Simulation summary

HSE06 gives HfNH (F-43m) (remark: doubtful; without LO-TO splitting) an ω_max(Γ) of 1201 cm⁻¹.

r²SCAN gives trigonal Ag₃CeBi₂ (P3̄m1) a net spin moment of 0.2 μ_B/atom.

PBEsol gives orthorhombic HfZr₂TiN₄ (Pmm2) a Debye temperature (elastic) of 626.9 K.

GAM gives tetragonal YGe₂TaO₈ (I4̄m2) a me* of 1.91 m_e.

PBEsol gives tetragonal MoIr₄Al₃ (P4/mmm) a compression modulus of 259 GPa.

SCAN gives tetragonal SnTe₃ (P4/mmm) a volume per atom of 32 Å^3/atom.

r2SCAN+SOC predicts that monoclinic Ag₄Ti₂SeSTe₄ (Cm) has a volume per atom of 29 Å^3/atom.

PBEsol gives trigonal Al₈P₄As₃Sb (P3m1) (remark: doubtful: the gap is so narrow that the bands may be inverted) a hole conductivity effective mass (directional harmonic mean) of 0.282 m_e.